cyclo[CH(SiI)CHCHCHCH]* → cyclo[CH(Si)CHCHCHCH]* + I* on Si/Ti-terminated Ti5Si3(0001) | rev-vdW-DF2 (remark: this method missed its lab check; the program warned about an electronic state; no saddle, as the path falls straight to the products; the top lies below the separated reactants or products) | E_max(proposed path) − E(adsorbed reactant): -0.08 eV